DFT results

hexagonal La-Fe compound LaFe5 in P6/mmm, no. 191; DFT (r2SCAN) (remark: metallic, and in good metals electrons carry most of the heat); bulk-to-shear modulus ratio 2.13; longitudinal sound velocity 4.77 km s⁻¹; transverse elastic wave velocity v_t 2.57 km s⁻¹; average elastic wave velocity v_m 2.87 km s⁻¹; T_D 339 K; κ_ph,min 0.87 W/(m·K)